Simulation summary

compound & space group & case & functional & remark & result \\
\hline
ScInO3 & R3c & - & LDA & - & electron effective mass 0.39 m_e \\
GeSe & - & sheet, -1.6% uniaxial strain in its plane, at right angles to a shortest lattice vector & HSE06@PBE & doubtful & E_vac − E_CBM 3.61 eV \\
ordered In0.5Ga0.5Te & P-6m2 & - & PBE+D3(BJ) & - & lowest zone-center optical phonon frequency (negative if imaginary) 20.12 cm^-1 \\
In2AlAs3 & Cc & - & PBEsol & - & average distance from the As site to its 4 nearest neighbors 2.577 Å \\